formula & case & theory & remark & result \\
\hline
amorphous gallium-zinc oxide (2:1 Ga:Zn) & O atom (bonded to 2 Ga and 1 Zn; 3.10 Å from the defect) at interstitial H (charge +1; as a hydroxyl; nearest metals Zn at 2.3 Å, Ga at 2.4 Å, Zn at 2.6 Å, Zn at 2.8 Å and Ga at 3.1 Å) & LAK on r2SCAN geometries & such values missed their lab check; a learned potential made the glass & C_Q(¹⁷O) 4.62 MHz \\
InGaZnO4 in the amorphous phase & O atom (bonded to 2 Ga and 1 Zn at 1.85 to 1.93 Å), pristine, quenched model 5 & LAK on r2SCAN geometries & such values missed their lab check; a learned potential made the glass & C_Q(¹⁷O) 5.33 MHz \\
In-Ga-Zn oxide (amorphous, 2:1:1 metal atomic ratio) & O atom (bonded to 1 In, 1 Ga and 1 Zn at 1.94 to 2.06 Å), pristine, quenched model 1 & LAK on r2SCAN geometries & such values missed their lab check; a learned potential made the glass & C_Q(¹⁷O) 4.37 MHz \\
amorphous indium-zinc oxide (1:3 In:Zn) & O atom (bonded to 2 In and 2 Zn; to 1 In and 3 Zn without the defect; 2.68 Å from the defect) at an O vacancy (charge +2; the missing O was bonded to 1 In and 3 Zn; nearest metals Zn at 2.1 Å, In at 2.2 Å, Zn at 2.3 Å, Zn at 2.4 Å and In at 3.4 Å) & DFT (r2SCAN) & such values missed their lab check; a learned potential made the glass; includes a lasting rearrangement of the glass; the sign means little, as η is near 1 & C_Q(¹⁷O) 2.79 MHz; quadrupolar asymmetry 0.93 \\
amorphous gallium-zinc oxide (1:5 Ga:Zn) & O atom (neighbours Zn at 1.90 Å (which has 4 O), Zn at 1.91 Å (4 O), Zn at 1.93 Å (4 O); 2.64 Å from the defect) at interstitial H (charge -1; as H on metal; nearest metals Zn at 1.6 Å, Zn at 1.7 Å, Zn at 2.2 Å, Zn at 2.8 Å and Zn at 3.2 Å) & LAK on r2SCAN geometries & such values missed their lab check; a learned potential made the glass; usually not the lowest form at this charge; includes a lasting rearrangement of the glass & C_Q(¹⁷O) 4.33 MHz; quadrupolar asymmetry 0.56 \\
amorphous indium-zinc oxide (5:1 In:Zn) & O atom (bonded to 3 In and 1 Zn; 2.70 Å from the defect) at an O vacancy (charge +2; the missing O was bonded to 4 In; nearest metals In at 2.3 Å, In at 2.5 Å, In at 2.6 Å, In at 2.7 Å and Zn at 3.2 Å) & DFT (r2SCAN) & such values missed their lab check; a learned potential made the glass & C_Q(¹⁷O) -2.48 MHz; quadrupolar asymmetry 0.73 \\
In-Ga-Zn oxide (amorphous, 10:1:1 metal atomic ratio) & O atom (bonded to 4 In; 3.06 Å from the defect) at an O vacancy (charge 0; the missing O was bonded to 4 In; nearest metals In at 1.9 Å, In at 2.1 Å, In at 2.3 Å, In at 2.3 Å and In at 3.4 Å) & DFT (r2SCAN) & such values missed their lab check; a learned potential made the glass & C_Q(¹⁷O) 2.10 MHz; quadrupolar asymmetry 0.85 \\
amorphous indium-zinc oxide (1:1 In:Zn) & O atom (bonded to 3 Zn; 3.57 Å from the defect) at an O vacancy (charge 0; the missing O was bonded to 2 In and 1 Zn; nearest metals In at 1.7 Å, Zn at 1.7 Å, In at 1.8 Å, Zn at 3.4 Å and Zn at 3.5 Å) & HSE06 on r2SCAN geometries & such values missed their lab check; a learned potential made the glass & C_Q(¹⁷O) 4.08 MHz \\
amorphous In-Ga-Zn oxide (In:Ga:Zn = 5:1:6) & O atom (bonded to 2 In and 1 Ga; 3.99 Å from the defect) at an O vacancy holding two H (charge 0; as two H on metals; the missing O was bonded to 1 In and 3 Zn; nearest metals Zn at 1.9 Å, Zn at 1.9 Å, In at 2.1 Å, Zn at 2.2 Å and In at 3.6 Å) & LAK on r2SCAN geometries & such values missed their lab check; a learned potential made the glass & C_Q(¹⁷O) 2.44 MHz \\
amorphous In-Ga-Zn oxide (In:Ga:Zn = 2:3:1) & O atom (bonded to 1 In and 2 Ga; 2.76 Å from the defect) at an O vacancy holding one H (charge +1; as H on metal; the missing O was bonded to 1 In and 2 Ga; nearest metals Ga at 1.7 Å, In at 2.0 Å, Ga at 2.8 Å, Ga at 2.9 Å and Ga at 3.3 Å) & DFT (r2SCAN) & such values missed their lab check; a learned potential made the glass & C_Q(¹⁷O) 4.77 MHz; quadrupolar asymmetry 0.63 \\
In-Ga-Zn oxide (amorphous, 3:1:2 metal atomic ratio) & O atom (bonded to 1 In and 2 Ga; 2.80 Å from the defect) at interstitial H (charge -1; as H on metal; nearest metals Ga at 1.8 Å, In at 1.8 Å, Zn at 2.9 Å, In at 3.0 Å and In at 3.3 Å) & DFT (r2SCAN) & such values missed their lab check; a learned potential made the glass; usually not the lowest form at this charge & C_Q(¹⁷O) 5.19 MHz; quadrupolar asymmetry 0.68 \\
Ga2O3 in the amorphous phase & O atom (bonded to 3 Ga; 3.27 Å from the defect) at an O vacancy (charge +2; the missing O was bonded to 4 Ga; nearest metals Ga at 2.1 Å, Ga at 2.2 Å, Ga at 2.3 Å, Ga at 2.4 Å and Ga at 3.3 Å) & HSE06 on r2SCAN geometries & such values missed their lab check; a learned potential made the glass & C_Q(¹⁷O) 5.23 MHz \\
amorphous In-Ga oxide (In:Ga = 1:1) & O atom (of a hydroxyl; neighbours In at 2.17 Å (which has 5 O), In at 2.34 Å (6 O), In at 2.59 Å (7 O); H at 0.980 Å; 0.98 Å from the defect) at interstitial H (charge +1; as a hydroxyl; nearest metals In at 2.7 Å, In at 2.7 Å, In at 2.9 Å, Ga at 2.9 Å and In at 3.0 Å) & HSE06 on r2SCAN geometries & such values missed their lab check; a learned potential made the glass & C_Q(¹⁷O) -5.18 MHz; quadrupolar asymmetry 0.09 \\
amorphous In-Ga-Zn oxide (In:Ga:Zn = 1:3:2) & O atom (bonded to 2 Ga and 2 Zn; 3.27 Å from the defect) at an O vacancy holding one H (charge -1; as H on metal; the missing O was bonded to 2 Ga and 1 Zn; nearest metals Zn at 1.2 Å, Ga at 1.8 Å, Ga at 2.2 Å, Zn at 3.1 Å and Zn at 3.6 Å) & HSE06 on r2SCAN geometries & such values missed their lab check; a learned potential made the glass; metals trap two of the electrons, and in HSE06 such forms are almost never as stable as charge +1; includes a lasting rearrangement of the glass & C_Q(¹⁷O) 2.40 MHz \\
In-Ga-Zn oxide (amorphous, 2:1:2 metal atomic ratio) & O atom (bonded to 3 In; 2.86 Å from the defect) at interstitial H (charge +1; as a hydroxyl; nearest metals In at 2.6 Å, Zn at 2.7 Å, In at 2.7 Å, In at 2.7 Å and In at 2.8 Å) & LAK on r2SCAN geometries & such values missed their lab check; a learned potential made the glass & C_Q(¹⁷O) 3.65 MHz \\
In-Ga-Zn oxide (amorphous, 1:1:2 metal atomic ratio) & O atom (bonded to 1 In and 2 Ga; 3.05 Å from the defect) at an O vacancy holding one H (charge +1; as H on metal; the missing O was bonded to 1 In, 1 Ga and 2 Zn; nearest metals In at 2.0 Å, Zn at 2.3 Å, Zn at 2.4 Å, Ga at 2.7 Å and Zn at 3.5 Å) & LAK on r2SCAN geometries & such values missed their lab check; a learned potential made the glass; includes a lasting rearrangement of the glass & C_Q(¹⁷O) 5.26 MHz \\
amorphous In2O3 & O atom (bonded to 4 In at 2.10 to 2.38 Å), defect-free, quenched sample 2 & DFT (r2SCAN) & such values missed their lab check; a learned potential made the glass; the sign means little, as η is near 1 & C_Q(¹⁷O) -2.25 MHz; quadrupolar asymmetry 0.97 \\
In-Ga-Zn oxide (amorphous, 4:2:3 metal atomic ratio) & O atom (bonded to 2 In and 2 Zn; 2.87 Å from the defect) at an O vacancy holding one H (charge -1; as H on metal; the missing O was bonded to 3 In and 1 Zn; nearest metals In at 1.9 Å, In at 2.2 Å, In at 2.2 Å, In at 2.4 Å and Zn at 2.9 Å) & LAK on r2SCAN geometries & such values missed their lab check; a learned potential made the glass; it may ionize in a larger cell; metals trap two of the electrons, and in HSE06 such forms are almost never as stable as charge +1; the sign means little, as η is near 1 & C_Q(¹⁷O) -2.34 MHz \\
amorphous indium-gallium oxide (1:5 In:Ga) & O atom (bonded to 3 Ga; 3.08 Å from the defect) at an O vacancy (charge +2; the missing O was bonded to 3 Ga; nearest metals Ga at 2.1 Å, Ga at 2.6 Å, Ga at 2.7 Å, Ga at 3.1 Å and Ga at 3.4 Å) & DFT (r2SCAN) & such values missed their lab check; a learned potential made the glass; includes a lasting rearrangement of the glass & C_Q(¹⁷O) 3.51 MHz; quadrupolar asymmetry 0.83 \\
amorphous In-Ga-Zn oxide (In:Ga:Zn = 1:1:4) & O atom (bonded to 1 In and 3 Zn at 2.02 to 2.11 Å), defect-free, quenched sample 1 & HSE06 on r2SCAN geometries & such values missed their lab check; a learned potential made the glass & C_Q(¹⁷O) -3.59 MHz \\
In-Ga-Zn oxide (amorphous, 4:1:1 metal atomic ratio) & O atom (bonded to 4 In at 2.11 to 2.32 Å), pristine, quenched model 1 & DFT (r2SCAN) & such values missed their lab check; a learned potential made the glass & C_Q(¹⁷O) 2.61 MHz; quadrupolar asymmetry 0.73 \\
amorphous indium-zinc oxide (2:1 In:Zn) & O atom (bonded to 3 In and 1 Zn; 2.98 Å from the defect) at an O vacancy (charge +2; the missing O was bonded to 3 In and 1 Zn; nearest metals Zn at 1.9 Å, In at 2.3 Å, In at 2.6 Å, In at 2.7 Å and In at 3.2 Å) & DFT (r2SCAN) & such values missed their lab check; a learned potential made the glass & C_Q(¹⁷O) 2.55 MHz; quadrupolar asymmetry 0.81 \\